DFT results

r2SCAN meta-GGA gives the (010) facet of TiRu3P2 (space group Pmc2_1) (6.8 Å slab) a surface formation energy of 2.3 J m⁻².

HSE06 hybrid DFT predicts that the (010) facet of WIrRh (space group P2_1/m) (10.8 Å slab) (remark: doubtful: it includes the strain energy of another functional's geometry) has a surface formation energy of 2.9 J m⁻².

r2SCAN+D3(BJ) gives the (001) facet of SrSnF6 (space group Fm-3m) (8.7 Å slab) a surface formation energy of 0.3 J m⁻².

DFT-LDA gives the (101) facet of Nb5Te4 (space group I4/m) (6.8 Å slab) (remark: doubtful: it includes the strain energy of another functional's geometry) a surface formation energy of 1.3 J m⁻².